1. Nb1 Sb1 Sc1 in I4/mmm, #139: PBEsol, harmonic lowest Γ-point optical phonon frequency (PBEsol, negative if imaginary) 97 1/cm, ω_max(Γ) (PBEsol, no NAC) 254 1/cm, min ωph(q) over cell-doubling q (PBEsol, < 0 if imaginary) -43 1/cm, most negative imaginary-mode wavenumber calculated with the PBEsol functional (0 if none) -43 1/cm, highest phonon frequency calculated with PBEsol 254 1/cm
2. O12 Tl6 W1 in R3̄, #148: PBEsol, harmonic lowest Γ-point optical phonon frequency (PBEsol, negative if imaginary) -29 1/cm, ω_max(Γ) (PBEsol, no NAC) 778 1/cm, min ωph(q) over cell-doubling q (PBEsol, < 0 if imaginary) -50 1/cm, most negative imaginary-mode wavenumber calculated with the PBEsol functional (0 if none) -50 1/cm, highest phonon frequency calculated with PBEsol 781 1/cm